DFT results

| compound | symmetry | case | method | remark | result |
|---|---|---|---|---|---|
| BiSbS3 | R3m | ultrathin sheet, 3-layer-thick film | HSE06@PBE | - | calculated energy band gap 1.0 eV |
| (0 0 1) MoFe2B4 surface | Immm | thickness t = 18.8 Å | WC | - | electron work function 4.3 eV |
| (11-20) SnGe2SeTe2 surface | P3m1 | thickness t = 4.2 Å | DFT (PBEsol) | - | EA 3.9 eV |
| ordered ZrSnS3.5Se0.5 | P3m1 | - | PET-OMat-S+D3(BJ) (machine-learned potential) | - | ΔE_f -1.1 eV per atom |
| TiTaC2 | P4/mmm | (110) surface, 8.8 Å film | DFT (PBEsol) | - | average DOS within approximately ±0.2 eV of the Fermi level 0.222 states/eV per atom |
| wurtzite InN | P63mc | C substituting for N, 1 in 18 | r2SCAN+D3(BJ)-ATM | doubtful: the moment doesn't fit the electron count, so bands are partly filled on this k-mesh | M_tot per cell 0.870 μ_B; largest atomic spin magnetic moment 0.234 μ_B |
| (1 1 0) niobium diantimonide surface | C2/m | thickness t = 13.4 Å | DFT (PBEsol) | - | electron work function 4.7 eV |
| (11-20) copper chromium diselenide surface | R3m | thickness t = 3.7 Å | DFT (r2SCAN) | - | electron work function 5.0 eV |
| ordered GeAs0.5P0.5 | - | Si(As) (site 3 of 3) in a sheet, with 11.1% silicon | DFT (LDA) | - | M_tot per cell 1 μ_B; largest atomic spin magnetic moment 0.177 μ_B |
| CdZn5S3Te3 | P3m1 | neutral v(Zn) (site 5 of 5), 36-atom supercell | DFT (LDA) | - | average outward movement of the atoms coordinating the defect site 0.148 Å; largest displacement magnitude among host-lattice atoms 0.921 Å |
| Mo3WSi8 | Immm | (010) surface, 3.9 Å film | CHGNet 0.3.0 (machine-learned potential) | - | specific surface energy 0.9 J/m^2 |
| (11-20) ordered SnSe0.5Te0.5 surface | R-3m | thickness t = 8.6 Å | DFT (PBE) | doubtful: it includes the strain energy of another functional's geometry | specific surface energy 0.2 J/m^2 |